First-principles data

With r2SCAN meta-GGA, we obtain for a Zn atom (bonded to 4 O; 3.00 Å from the defect) at interstitial H (charge -1; as a hydroxyl; nearest metals Ga at 2.4 Å, In at 2.6 Å, In at 2.6 Å, Zn at 3.0 Å and Ga at 3.2 Å) in amorphous InGaZnO4 (cooled at 270 K/ps) (remark: not checked against measurements; a learned potential made the glass; it may ionize in a larger cell; metals trap two of the electrons, and in HSE06 such forms are almost never as stable as charge +1; includes a lasting rearrangement of the glass; without the cell's charged background, about 0.2 eV higher per unit of positive charge; with the core hole its sign may differ) an initial-state Zn 1s binding-energy shift (relative to its element's mean in the defect-free film) of 0.05 eV and an initial-state Zn 1s binding-energy shift (relative to the same atom without the defect) of 0.64 eV.